At the rev-vdW-DF2 level, a sheet of graphite (C) (space group P63/mmc) (1 layer) shows a cleavage energy of 0.4 J/m2. According to LDA, a nanosheet of SnCuO2 (space group P4mm) (4 layers) (remark: doubtful: it includes the strain energy of another functional's geometry) has a cleavage energy of 0.5 J/m2. At the LDA level, a nanosheet of tetragonal SnO (2 layers) shows a cleavage energy of 0.5 J/m2. At the PBE+D3(BJ) level, a nanosheet of Hf3S4Se2 (space group C2/m) (1 layer) shows a cleavage energy of 0.4 J/m2. According to PBE+D3(BJ), a nanosheet of ordered WSe1.5S0.5 (space group Cm) (1 layer) has a cleavage energy of 0.6 J/m2. At the PBE+D3(BJ) level, a sheet of InGaSe2 (space group R3m) (4 layers) shows a cleavage energy of 0.3 J/m2. According to PBE+D3(BJ), a nanosheet of ordered SnS1.4Se0.6 (space group Cm) (2 layers) has a cleavage energy of 0.4 J/m2. At the MACE-MPA-0+D3(BJ) (machine-learned potential) level, a nanosheet of ordered W0.5Mo0.5SSe (space group Pm) (2 layers) shows a cleavage energy of 0.5 J/m2.